Calculated properties

Within DFT (r2SCAN), half-Heusler MnPtSn is found to have a net spin moment of 1.28 Bohr magnetons per atom. Experimentally, MnPtSn (F-43m) has a saturation moment per atom of 1.17 μB (C1b). A (100) slab of WRhNi6 [#139] (9.1 Å thick film) was studied in DFT (LDA), where its net spin moment equals 0.01 Bohr magnetons per atom. Within DFT (r2SCAN), a (110) slab of Ti2CoZn [#123] (10.6 Å thick film) is found to have a net spin moment of 0.21 Bohr magnetons per atom. Within DFT (r2SCAN), Fe4Co5Al3 [#44] is found to have a net spin moment of 1.38 Bohr magnetons per atom. Within DFT (r2SCAN), a (100) thin film of TiMn2Ga3 (film thickness ca. 8 Å, Miller indices {110} in the underlying tetragonal lattice, Al substitution at the outermost Ga positions) (remark: doubtful) is found to have a net spin moment of 0.93 Bohr magnetons per atom. Within DFT (r2SCAN), a (010) slab of PtNiCu3 [#44] (3.5 Å thick film) is found to have a net spin moment of 0.17 Bohr magnetons per atom. MnSbTe [#14] was studied in DFT-PBEsol, where its net spin moment equals 0.48 Bohr magnetons per atom. TmCo2B2C [#139] was studied in MS0, where its net spin moment equals 0.48 Bohr magnetons per atom. In the lab, TmCo2B2C (phase not stated) shows a saturation moment per atom of 0.75 μB (0.65 K, at 15 T).